DFT-r2SCAN predicts that a free-standing 0.67 nm thick (010) film of NiSi (Pnma) (4 atomic layers, 300 K, current along [100]) (remark: not checked against measurements) has a ballistic Landauer conductance per width of 5.88 G₀/nm, an area-normalized ballistic conductance of 0.682 ×10¹⁵ S/m², a conductance per unit cross section relative to bulk in the ballistic limit of 1.05 and a relative conductivity σ/σ<sub>bulk</sub> (constant-τ approximation, same τ for both) of 0.670. DFT (LDA) predicts that a parallel bilayer of GaSe in AbbA BccB stacking (sites lettered from the bottom, anions in capitals, doped by two symmetric gates, carriers at 300 K, atoms held fixed, steps are vacuum above minus below, each extrapolated to the plane midway between the outermost atoms) (remark: the same calculation in r2SCAN+rVV10 missed its lab check) has a ΔV at n<sub>e</sub> = 3×10¹³ cm⁻² of -10.3 mV. r²SCAN+rVV10 gives wurtzite Al0.67Sc0.33N with Zn on 12.5% of the cation sites and compensating vacancies on 4.17% of the N sites (stress-free, one quasi-random Al26Sc16Zn6N46 cell, single domain) (remark: this method missed its lab check) a d<sub>33</sub> of 25.9 pm/V, a d<sub>31</sub> of -9.1 pm/V, a d<sub>15</sub> of -2.7 pm/V and a d<sub>33</sub>,f of a substrate-clamped film along the c axis of 13.84 pm/V. r²SCAN-D4//ωB97X-D3(BJ) predicts that gaseous Zn(Me-amd) (name: (N,N'-dimethylacetamidinato)zinc) (remark: not checked against measurements) has a vertical ionization energy of 6.88 eV, an IP_ad of 6.66 eV, a vertical electron affinity EA_v of 0.56 eV, an adiabatic electron affinity (rearranged anion) of 1.27 eV and a vertical detachment energy of the isomerized anion of 2.37 eV. ωB97M-V/C-PCM//B3LYP-D4 predicts that the aqueous cleavage of the Si-N bond of Si(CH3)(OH)2-NHSiH3 (a cluster model of SiCN) by H3PO4 (3 further explicit waters, etchant at 1 mol/L, associative path) (remark: this method missed its lab check) has a complexation free energy at 25 °C (reactant complex minus separated reactants) of 20.6 kJ mol⁻¹, a Gibbs free energy change at 25 °C from the separated reactants to transition state 1 (Si-O bond-forming step) of 42.2 kJ mol⁻¹, a Gibbs free energy of the intermediate (adduct) relative to the separated reactants at 25 °C of 7.3 kJ mol⁻¹, a G(TS2) − G(separated reactants) for the Si–N bond-breaking step at 25 °C of 5.6 kJ mol⁻¹ and a relative Gibbs energy of the post-reaction complex (25 °C, separated reactants as zero) of -38.7 kJ mol⁻¹. LAK + defect scattering theory gives Sb on a lattice site in elemental ruthenium (P6<sub>3</sub>/mmc, #194) a Δρ<sub>0</sub>,avg/c in the dilute limit of 8.47 μΩ cm per at.%. scalar-relativistic r²SCAN gives an isolated neutral Li–Pb atom pair (lowest-energy electronic solution found, head-on encounter, energy as E<sub>CM</sub>) (remark: not checked against measurements; lacks spin-orbit coupling, which matters here) a minimum internuclear distance at a collision energy of 1 eV of 1.808 Å, a minimum internuclear distance at a collision energy of 3 eV of 1.650 Å, a minimum internuclear distance at a collision energy of 10 eV of 1.374 Å, a minimum internuclear distance at a collision energy of 30 eV of 1.083 Å and a minimum internuclear distance at a collision energy of 100 eV of 0.800 Å. DFT-HSE06 gives Cs<sub>2</sub>Cu<sub>5</sub>Se<sub>4</sub> (Cmcm, #63) (r2SCAN-relaxed structure, a < c < b) a Fermi velocity averaged over the Fermi surface of 5.10 ×10⁵ m/s. ωB97M-V//r²SCAN+rVV10 predicts that the reaction Cl* + H* → HCl(g) (recombinative desorption) with one atom from each of two neighbouring top atoms that aren't dimerised (SiH-Cl and SiH-H) on Si(001)-2×1:H (otherwise fully H-covered) at +3.0% in-plane strain (surface supercell of 2.51 nm²) (remark: r2SCAN+rVV10 missed its lab check on barriers; a lower path may exist) has an activation energy of 2.43 eV and a reverse activation energy from the adsorbed products of 1.48 eV. r²SCAN+rVV10//rev-vdW-DF2 predicts that MoOF<sub>4</sub> adsorbed on Mo(110) with an O precoverage of 8.0 nm⁻² (A = 1.12 nm²) (remark: the same calculation in rev-vdW-DF2 missed its lab check on clean surfaces; the layer rearranges into a higher form than its reference, and a lower one may exist) has a chemisorption or physisorption energy (negative if bound) of -2.86 eV. RPBE//r²SCAN+rVV10 predicts that the reaction Ga(CH3)3(g) → Ga(CH3)2* + CH3* (dissociative adsorption; Ga(CH3)2 goes to the P atom and CH3 to the Ga atom) at two bonded surface atoms (bare Ga and bare P) on bare (110) face of GaP (simulation cell of area 1.25 nm²) (remark: not checked against measurements) has an E(pre-reaction complex) − E(surface) − E(gas-phase reactant) of 0.15 eV and an E<sub>rxn</sub> of the product vs. separated reactants of -0.38 eV. DFT (LDA) gives Y-doped antipolar orthorhombic Pbca Hf<sub>0.5</sub>Zr<sub>0.5</sub>O<sub>2</sub> with 6.25% Y on the cation sites and 1.56% charge-compensating O vacancies on the O sites (Hf<sub>15</sub>Zr<sub>15</sub>Y<sub>2</sub>O<sub>63</sub> SQS supercell, one configuration, matched to the polar phase's (111) plane at +1% biaxial strain, own lowest-energy orientation) (remark: not checked against measurements) a short lattice constant of the pseudocubic cell of 5.012 Å, a second-longest pseudocubic lattice parameter of 5.064 Å and a longest cell edge in the pseudocubic setting of 5.220 Å.